Simulation summary

Q: What does r²SCAN give for PuFeAl4 (Pmma)?
A: The incompressibility is 89 GPa.

Q: What does r²SCAN give for Ho5CuS4 (C2/m)?
A: The incompressibility is 90 GPa.

Q: What does r²SCAN+rVV10 give for K3Ag3As2 (R-3m)?
A: The incompressibility is 29 GPa.

Task: estimate the r²SCAN+rVV10 result for Ca2SiSe4 (Pnma).
Answer: incompressibility 40 GPa

Q: What does r²SCAN give for Ca2Pd3Cu (R-3m)?
A: The incompressibility is 98 GPa.

Q: What does r²SCAN give for rubidium calcium tantalate (RbCa2Ta3O10) (P4/mmm)?
A: The incompressibility is 103 GPa.

Q: What does r²SCAN give for Zr7TaC8 (Fm-3m)?
A: The incompressibility is 244 GPa.

Task: estimate the r²SCAN result for CaMgAu5 (I-4m2).
Answer: incompressibility 102 GPa

Q: What does r²SCAN+rVV10 give for CaZn2As2 (P-3m1)?
A: The incompressibility is 68 GPa.

Task: estimate the r²SCAN+rVV10 result for DyCoSn2 (P4/nmm).
Answer: incompressibility 84 GPa

Q: What does r²SCAN+rVV10 give for Li2Gd2Sb2Se9 (Pbam)?
A: The incompressibility is 35 GPa.

Q: What does r²SCAN+rVV10 give for Cs4CaF6 (R-3c)?
A: The incompressibility is 29 GPa.